[r²SCAN+rVV10] bare α-quartz SiO2(0001), closed by siloxane bridges, gain peak (mostly the symmetric C-H stretch of CH3 bonded to N) in the infrared difference spectrum (after less before, reacting groups only, field normal to the surface, 20 cm-1 line width) of the step Hf(NEtMe)4 → Hf(NEtMe)3* + NEtMe*, in-plane cell area of 1.4 nm² (remark: such values missed their lab check in r2SCAN+rVV10; the product may have lower forms): harmonic frequency ω = 2925 cm^-1